Calculated properties

Br-terminated Si(100)-(2×1) (one Br per dimer atom), one impact of a neutral 5 eV Cl atom, straight down the normal, aimed 0.93 Å off the Br atom sitting 2.1 Å above the top and 0.70 Å off the Si atom at the top, slab at 0 K, depth measured downward from the host's highest atom, negative above; r²SCAN molecular dynamics (remark: one trajectory, not a mean); nearest-neighbor distance dNN of the projectile at 75.3 fs 2.95 Å; nearest-neighbor distance dNN of the projectile at 93.8 fs 2.95 Å; nearest-neighbor distance dNN of the projectile at 133.1 fs 2.43 Å; nearest-neighbor distance dNN of the projectile at 174.6 fs 2.74 Å; nearest-neighbor distance dNN of the projectile at 195.1 fs 3.20 Å; nearest-neighbor distance dNN of the projectile at 237 fs 4.17 Å
a-Si₃N₄ with F and NH after structural rearrangement, one impact of a neutral 50 eV Ar atom, incident 30° off normal, on a line 0.63 Å from N 1.0 Å below the top and 1.27 Å from H 0.8 Å below the top, slab at 0 K, depth measured down from the highest host atom, negative above it; r²SCAN molecular dynamics (remark: one trajectory, not a mean; a learned potential made the glass); nearest-neighbor distance dNN of the projectile at 0.8 fs 3.04 Å; nearest-neighbor distance dNN of the projectile at 5 fs 2.69 Å; nearest-neighbor distance dNN of the projectile at 9.2 fs 2.48 Å; nearest-neighbor distance dNN of the projectile at 13.4 fs 2.45 Å; nearest-neighbor distance dNN of the projectile at 17.7 fs 2.06 Å; nearest-neighbor distance dNN of the projectile at 22.2 fs 1.61 Å
bare a-Al₂O₃ surface, one impact of a neutral 50 eV Ar atom, along the surface normal, targeted 0.1 Å off the highest Al atom, path 0.10 Å from Al (0.5 Å below the top) and 1.69 Å from O (at the top), 0 K slab, depth zero at the host's highest atom, positive downward; r²SCAN molecular dynamics (remark: one trajectory, not a mean; a learned potential made the glass); nearest-neighbor distance dNN of the projectile at 0.8 fs 3.77 Å; nearest-neighbor distance dNN of the projectile at 5 fs 3.20 Å; nearest-neighbor distance dNN of the projectile at 9.2 fs 2.56 Å; nearest-neighbor distance dNN of the projectile at 13.4 fs 1.92 Å; nearest-neighbor distance dNN of the projectile at 18.6 fs 1.33 Å; nearest-neighbor distance dNN of the projectile at 19.5 fs 1.33 Å